Computed values

transition-state theory on optB88-vdW//r2SCAN+rVV10 gives the reaction O-H* + MoO2Cl2 → O-MoO2Cl* + HCl at a full inhibitor layer of (dimethylamino)trimethylsilane (bound by SiMe3(NMe2) + H* → SiC3H9* + C2H7N; 3.0 per nm²), less one molecule per cell, on hydroxylated monoclinic ZrO₂ (1̄11) surface with a bridging OH density of 4.5 nm⁻² (1.33 nm² periodic slab, gas held at 10 Pa) (remark: not checked against measurements; from a constrained structure, not a true saddle; the products lie above the transition state; with estimated vibrations) a log10 of the forward rate constant from the adsorbed state (s⁻¹) at 400 °C of 12.4 and a log10 of the reaction probability per surface collision at 400 °C of 0.0.
r2SCAN-D4//ωB97X-D3(BJ) gives the reactant complex of the gas-phase abstraction MoO2Cl2 + CH3 → MoO2Cl + CH3Cl (doublet) (remark: not checked against measurements) an enthalpy minus the summed enthalpies of the isolated reactants, all at 298 K of -7.6 kJ mol⁻¹.
rev-vdW-DF2//r2SCAN+rVV10 predicts that a neutral Zn atom on Ga's site in clean GaAs(111)A-2×2 (1.66 nm² cell) (remark: r2SCAN+rVV10 missed its lab check; a carrier lies partly on the slab's underside) has a segregation energy from the fifth atomic layer to the top atomic layer (negative if favourable) of -0.17 eV and a third-atomic-layer segregation energy referenced to the fifth atomic layer (negative if exothermic) of -0.06 eV.
transition-state theory on HSE06-D3(BJ)//r2SCAN+rVV10 predicts that the reaction O-HfCl3* + H2 → O-HfHCl2* + HCl (co-reactant's ligand exchange; following O-H* + HfCl4 → O-HfCl3* + HCl; the grafted Hf is bonded to one O and one OH of the surface) on OH-terminated α-cristobalite SiO₂(101), 4.9 single SiOH/nm² (periodic surface cell, 1.63 nm²) (remark: r2SCAN+rVV10 missed its lab check on barriers; the products lie above the transition state) has a decadic logarithm of the rate per available site in 1/s, from the gas phase over the barrier, at 1 Torr and 100 °C of -18.0, a decadic logarithm of the rate per available site in 1/s, from the gas phase over the barrier, at 1 Torr and 200 °C of -13.5, a decadic logarithm of the rate per available site in 1/s, from the gas phase over the barrier, at 1 Torr and 300 °C of -10.5 and a decadic logarithm of the rate per available site in 1/s, from the gas phase over the barrier, at 1 Torr and 400 °C of -8.5.
r2SCAN predicts that a vacancy on the In sublattice in bixbyite In₂O₃ (In site in a shell of 6 O, mean radius 2.18 Å, charge states -2 and -3 with net moments of 1 μB and 0 μB respectively, the -2 state being metastable) (remark: one charge is never the lowest (negative U); the host also self-traps holes; such values missed their lab check) has a FWHM at 0 K of the luminescence from hole capture by a centre of charge -3 of 0.32 eV.
RPBE//rev-vdW-DF2 predicts that the decomposition of surface-bound CH₃CH to surface-bound CH₃ and CH on silicon-terminated CoSi₂(111) (remark: not checked against measurements) has an energy change of the surface reaction, each species adsorbed on its own of 0.73 eV.
RPBE on r2SCAN+rVV10 geometries gives single Zn atom on freestanding monolayer h-BN with one N vacancy (remark: the same calculation in r2SCAN+rVV10 missed its lab check) an adsorption energy at the most stable site, relative to the isolated atom (positive = bound) of 0.03 eV, a transition-state energy relative to the isolated atom, for passage through the sheet of 3.68 eV, an energy at the most stable site relative to an adatom on the pristine sheet of -0.13 eV and a relative energy of the pass-through transition state (zero: adatom on pristine sheet) of 3.58 eV.
ωB97M-V//ωB97X-D3(BJ) gives the gas-phase dissociative electron attachment e⁻ + NbFCl4 → NbCl4 + F⁻ (remark: not checked against measurements) a thermochemical threshold at 0 K of 1.08 eV.